DFT-r2SCAN predicts that the (0001) surface of CoNi3 in R-3m has a WF of 4.82 eV.